Calculated properties

We ran PBEsol on BaWAs3 [C2/m] and found that its E_f is -0.2 eV/atom.

When LaNiAs2 [P4/nmm] (biaxial ε_∥ = +1%, (001) plane) is calculated with HSE06, the computed E_g is 0.0 eV.

We ran MACE-MPA-0 (machine-learned potential) on In3Al2BP6 [P3m1] and found that its volume is 22 Å3/atom.

We ran HSE06 on Ac2SH4 [R-3m] and found that its c33 is 121.2 GPa, its c44 is 30.80 GPa, its Poisson's ratio ν_H in the Hill approximation is 0.244, its longitudinal sound velocity v_l (polycrystalline) is 4.200 km s⁻¹, its shear sound speed (polycrystalline) is 2.445 km s⁻¹ and its Θ_D (elastic) is 317.8 K.

When LiCdBr3 [C2/m] is calculated with optB88-vdW, the effective mass of electrons is 0.37 m_e.

When NaSrHgBi [F-43m] (-4.5% (001) biaxial strain, out-of-plane dimension fixed) is calculated with LDA (remark: doubtful: the gap is so narrow that the bands may be inverted), the effective mass of electrons is 0.21 m_e.

When Ir4Cu [I4/m] is calculated with MACE-MPA-0 (machine-learned potential) (remark: without LO-TO splitting), the highest optical phonon frequency at Γ is 175 cm-1.

We ran r2SCAN on AuCu2GeTe4 [P1] and found that its E_f is -0.1 eV/atom.